Calculated properties

When PbB2SO2F2 (Cm) is calculated with BEEF-vdW, the mean electron effective mass is 0.70 electron masses.